Calculated properties

| compound | space group | case | method | remark | result |
|---|---|---|---|---|---|
| monoclinic Ba$_{4}$TeI$_{4}$ | C2/m | - | PBEsol | - | ΔE$_{f}$ -1.77 eV/atom |
| Fe6BSi2 | P31m | neutral Fe-on-Si antisite, 27-atom cell | HSE12 | - | near-Fermi-level density of states (DOS, window half-width ≈ 0.4 eV) 0.224 states/eV per atom; spin polarization around the Fermi energy -42.09 %; total spin magnetic moment of the cell 48.32 Bohr magnetons; maximum spin magnetic moment on a single atom 3.110 Bohr magnetons |
| trigonal CdZn$_{2}$STe$_{2}$ | P3m1 | neutral Te$_{S}$ defect, pure-element reservoirs, 24-atom supercell | r²SCAN | - | formation enthalpy 0.77 eV |
| tetragonal Mn$_{3}$Ni$_{2}$ intermetallic | P4/mmm | - | HSE06 | doubtful: it includes the strain energy of another functional's geometry | ΔE$_{f}$ -0.25 eV/atom |
| cubic OsAl intermetallic | Pm-3m | - | PBEsol | - | cell volume per atom 13.4 Å³/atom |
| tetragonal Zr$_{2}$Sn intermetallic | I4/mcm | neutral B$_{i}$ defect, Zr-rich case, periodic cell with 24 atoms | PBEsol | - | formation enthalpy 0.90 eV |
| hexagonal Gd2O3 | P-3m1 | Ti substituting for Gd, 1 in 12 | PBEsol | - | energy of substitution 2.37 eV |
| hexagonal niobium molybdenum carbide (NbMoC$_{2}$) | P-62m | - | r²SCAN | - | ΔE$_{f}$ -0.22 eV/atom |